First-principles data

[DFT-HSE06] Ru-Rh-In-Sn compound RuRhInSn [F-43m, cubic]: elastic constant C44 = 65.70 GPa, Poisson's ratio (Voigt–Reuss–Hill average) = 0.346, speed of sound (longitudinal, polycrystalline) = 4.918 km/s, v_t (polycrystal) = 2.388 km/s, θ_D from the mean sound velocity = 315.2 K
[PET-OMAD-S+D3(BJ) (machine-learned potential)] Mg3Sb2O8 [R-3m, rhombohedral]: elastic constant C44 = 130.2 GPa, Poisson's ratio (Voigt–Reuss–Hill average) = 0.163, speed of sound (longitudinal, polycrystalline) = 7.526 km/s, v_t (polycrystal) = 4.776 km/s, θ_D from the mean sound velocity = 689.1 K
[PET-OMat-S (machine-learned potential)] Zr-Ir-Cd compound Zr2Ir3Cd2 [R-3m, rhombohedral]: elastic constant C44 = 25.46 GPa, Poisson's ratio (Voigt–Reuss–Hill average) = 0.366, speed of sound (longitudinal, polycrystalline) = 3.873 km/s, v_t (polycrystal) = 1.778 km/s, θ_D from the mean sound velocity = 222.3 K
[PET-OMAD-S (machine-learned potential)] Ti-Ru-Al compound TiRuAl5 [P4/mmm, tetragonal]: elastic constant C44 = 73.22 GPa, Poisson's ratio (Voigt–Reuss–Hill average) = 0.264, speed of sound (longitudinal, polycrystalline) = 6.816 km/s, v_t (polycrystal) = 3.861 km/s, θ_D from the mean sound velocity = 508.4 K
[PET-OMAD-S+D3(BJ) (machine-learned potential)] Mg2SCl2 [P-3m1, trigonal]: elastic constant C44 = 11.77 GPa, Poisson's ratio (Voigt–Reuss–Hill average) = 0.257
[PET-OMAD-S (machine-learned potential)] gallium aluminum antimonide (GaAl2Sb3) [P3m1, trigonal]: elastic constant C44 = 24.23 GPa, Poisson's ratio (Voigt–Reuss–Hill average) = 0.257, calculated Vickers hardness (empirical relation) = 4.196 GPa, speed of sound (longitudinal, polycrystalline) = 4.262 km/s, v_t (polycrystal) = 2.437 km/s, θ_D from the mean sound velocity = 262.6 K
[HSE12] TlNbO3 [R3m]: elastic constant C44 = 8.83 GPa
[PET-OMat-S (machine-learned potential)] sodium aluminum selenide (NaAlSe2) [P-3m1, trigonal]: elastic constant C44 = 19.25 GPa, Poisson's ratio (Voigt–Reuss–Hill average) = 0.259, speed of sound (longitudinal, polycrystalline) = 4.547 km/s, v_t (polycrystal) = 2.593 km/s, θ_D from the mean sound velocity = 308.0 K
[SevenNet-l3i5 (machine-learned potential)] indium gallium aluminum antimonide (In2GaAl3Sb6) [P31m, trigonal]: elastic constant C44 = 13.59 GPa, Poisson's ratio (Voigt–Reuss–Hill average) = 0.328, calculated Vickers hardness (empirical relation) = 2.437 GPa, speed of sound (longitudinal, polycrystalline) = 3.625 km/s, v_t (polycrystal) = 1.833 km/s, θ_D from the mean sound velocity = 192.7 K
[SevenNet-0 (machine-learned potential)] Y3Sb2Te [P-3m1, trigonal]: elastic constant C44 = 35.83 GPa, Poisson's ratio (Voigt–Reuss–Hill average) = 0.355, speed of sound (longitudinal, polycrystalline) = 3.788 km/s, v_t (polycrystal) = 1.796 km/s, θ_D from the mean sound velocity = 193.7 K
[MACE-MPA-0 (machine-learned potential)] zirconium nickel germanide (ZrNiGe2) [P4/nmm, tetragonal]: elastic constant C44 = 92.99 GPa, Poisson's ratio (Voigt–Reuss–Hill average) = 0.245, speed of sound (longitudinal, polycrystalline) = 5.324 km/s, v_t (polycrystal) = 3.093 km/s, θ_D from the mean sound velocity = 402.3 K
[MACE-MPA-0 (machine-learned potential)] silver indium iodide (AgInI4) [I-4, tetragonal]: elastic constant C44 = 5.23 GPa, Poisson's ratio (Voigt–Reuss–Hill average) = 0.271, speed of sound (longitudinal, polycrystalline) = 1.382 km/s, v_t (polycrystal) = 0.775 km/s, θ_D from the mean sound velocity = 70.83 K
[SevenNet-l3i5+D3(BJ) (machine-learned potential)] ordered Zn0.5Hg0.5GeO3 [R3, rhombohedral]: elastic constant C44 = 68.52 GPa, Poisson's ratio (Voigt–Reuss–Hill average) = 0.303, speed of sound (longitudinal, polycrystalline) = 6.059 km/s, v_t (polycrystal) = 3.218 km/s, θ_D from the mean sound velocity = 489.8 K
[PET-OMAD-S (machine-learned potential)] ordered In0.6Ga0.4P0.8Sb0.2 [R3m, rhombohedral]: elastic constant C44 = 23.47 GPa, Poisson's ratio (Voigt–Reuss–Hill average) = 0.313, calculated Vickers hardness (empirical relation) = 3.962 GPa, speed of sound (longitudinal, polycrystalline) = 4.441 km/s, v_t (polycrystal) = 2.317 km/s, θ_D from the mean sound velocity = 264.7 K
[PET-OMat-S (machine-learned potential)] ScLaYAg [P4mm]: elastic constant C44 = 30.53 GPa, Poisson's ratio (Voigt–Reuss–Hill average) = 0.289, speed of sound (longitudinal, polycrystalline) = 3.282 km/s, v_t (polycrystal) = 1.788 km/s, θ_D from the mean sound velocity = 197.1 K
[DFT-PBEsol] lithium copper silicide (LiCu2Si) [Fm-3m, cubic], at 15 GPa: elastic constant C44 = 144.2 GPa, Poisson's ratio (Voigt–Reuss–Hill average) = 0.304, speed of sound (longitudinal, polycrystalline) = 6.753 km/s, v_t (polycrystal) = 3.586 km/s, θ_D from the mean sound velocity = 546.7 K
[PET-OMat-S (machine-learned potential)] CaAgZn2 [R-3m]: elastic constant C44 = 14.82 GPa, Poisson's ratio (Voigt–Reuss–Hill average) = 0.355, speed of sound (longitudinal, polycrystalline) = 3.199 km/s, v_t (polycrystal) = 1.518 km/s, θ_D from the mean sound velocity = 181.9 K
[PET-MAD-S 1.6+D3(BJ) (machine-learned potential)] BeZnSnSiAs4 [I-4, tetragonal]: elastic constant C44 = 56.48 GPa, highest Gamma-point phonon wavenumber of the calculated cell = 504.0 cm⁻¹, ΔH_mix relative to Be2SnSiAs4 (I-4) and Zn2SnSiAs4 (I-4) = 13.50 meV per atom, Poisson's ratio (Voigt–Reuss–Hill average) = 0.239, speed of sound (longitudinal, polycrystalline) = 5.046 km/s, v_t (polycrystal) = 2.957 km/s
[MACE-MPA-0 (machine-learned potential)] Ti-Hf-Nb-Ru compound Ti2HfNbRu4 [P4/mmm, tetragonal]: elastic constant C44 = 62.60 GPa, Poisson's ratio (Voigt–Reuss–Hill average) = 0.344, speed of sound (longitudinal, polycrystalline) = 5.295 km/s, v_t (polycrystal) = 2.581 km/s, θ_D from the mean sound velocity = 345.9 K
[PET-MAD-S 1.6+D3(BJ) (machine-learned potential)] ordered Al0.25Ga0.75SeF [P3m1, trigonal]: elastic constant C44 = 12.46 GPa, Poisson's ratio (Voigt–Reuss–Hill average) = 0.253
[DFT-r2SCAN] Mg-Hf-Pt compound MgHfPt2 [Fm-3m, cubic]: elastic constant C44 = 71.54 GPa, Poisson's ratio (Voigt–Reuss–Hill average) = 0.382, speed of sound (longitudinal, polycrystalline) = 3.991 km/s, v_t (polycrystal) = 1.744 km/s, θ_D from the mean sound velocity = 228.4 K
[PET-OMAD-S (machine-learned potential)] scandium silver telluride (ScAgTe2) [P-3m1, trigonal]: elastic constant C44 = 25.61 GPa, Poisson's ratio (Voigt–Reuss–Hill average) = 0.316, speed of sound (longitudinal, polycrystalline) = 3.662 km/s, v_t (polycrystal) = 1.901 km/s, θ_D from the mean sound velocity = 216.2 K
[DFT-HSE06] Mg-Zn-Ga compound MgZnGa [F-43m, cubic]: elastic constant C44 = 31.36 GPa, Poisson's ratio (Voigt–Reuss–Hill average) = 0.285, speed of sound (longitudinal, polycrystalline) = 4.378 km/s, v_t (polycrystal) = 2.401 km/s, θ_D from the mean sound velocity = 296.5 K
[PET-OMAD-S (machine-learned potential)] Hf2ZrC2N [I4mm]: elastic constant C44 = 133.7 GPa, Poisson's ratio (Voigt–Reuss–Hill average) = 0.217, speed of sound (longitudinal, polycrystalline) = 6.377 km/s, v_t (polycrystal) = 3.836 km/s, θ_D from the mean sound velocity = 550.2 K
[PET-MAD-S 1.6 (machine-learned potential)] Mo2PtRh [P4/mmm]: elastic constant C44 = 167.5 GPa, Poisson's ratio (Voigt–Reuss–Hill average) = 0.272, speed of sound (longitudinal, polycrystalline) = 5.572 km/s, v_t (polycrystal) = 3.117 km/s, θ_D from the mean sound velocity = 420.9 K
[DFT-PBEsol] Ni-Au-In compound Ni2AuIn [P4/mmm, tetragonal]: elastic constant C44 = 98.15 GPa, direction-averaged Drude plasma frequency = 3.532 eV, intraband plasma energy for polarisation parallel to the basal plane = 3.151 eV, Drude plasma energy ħω_p along the c axis = 4.191 eV, ⟨ρλ⟩ (orientational average) = 21.99 10⁻¹⁶ Ω m², ρλ perpendicular to the c-axis = 25.96 10⁻¹⁶ Ω m²
[SevenNet-l3i5 (machine-learned potential)] beryllium mercury zinc telluride (BeHgZn2Te4) [P-4m2, tetragonal]: elastic constant C44 = 25.46 GPa, Poisson's ratio (Voigt–Reuss–Hill average) = 0.311, speed of sound (longitudinal, polycrystalline) = 3.359 km/s, v_t (polycrystal) = 1.758 km/s, θ_D from the mean sound velocity = 189.2 K
[SevenNet-0+D3(BJ) (machine-learned potential)] magnesium silver gallium selenide (Mg2AgGaSe4) [I-42m, tetragonal]: elastic constant C44 = 20.28 GPa, Poisson's ratio (Voigt–Reuss–Hill average) = 0.374, speed of sound (longitudinal, polycrystalline) = 3.943 km/s, v_t (polycrystal) = 1.767 km/s, θ_D from the mean sound velocity = 202.1 K
[SevenNet-0 (machine-learned potential)] Na2SbO3F [I4mm, tetragonal]: elastic constant C44 = 30.25 GPa, Poisson's ratio (Voigt–Reuss–Hill average) = 0.281, speed of sound (longitudinal, polycrystalline) = 5.869 km/s, v_t (polycrystal) = 3.240 km/s, θ_D from the mean sound velocity = 450.4 K
[MACE-MPA-0 (machine-learned potential)] Hf-Ni compound Hf3Ni [P4/mmm, tetragonal]: elastic constant C44 = 53.71 GPa, Poisson's ratio (Voigt–Reuss–Hill average) = 0.336, speed of sound (longitudinal, polycrystalline) = 3.619 km/s, v_t (polycrystal) = 1.797 km/s, θ_D from the mean sound velocity = 224.7 K
[PET-OMat-S (machine-learned potential)] strontium mercury silicide (SrHgSi) [P6_3/mmc, hexagonal]: elastic constant C44 = 24.93 GPa, Poisson's ratio (Voigt–Reuss–Hill average) = 0.252, speed of sound (longitudinal, polycrystalline) = 3.352 km/s, v_t (polycrystal) = 1.931 km/s, θ_D from the mean sound velocity = 213.3 K
[PET-OMat-S (machine-learned potential)] Ni-Au-In compound NiAu2In [P4/mmm, tetragonal]: elastic constant C44 = 39.37 GPa, Poisson's ratio (Voigt–Reuss–Hill average) = 0.395, speed of sound (longitudinal, polycrystalline) = 3.433 km/s, v_t (polycrystal) = 1.429 km/s, θ_D from the mean sound velocity = 187.6 K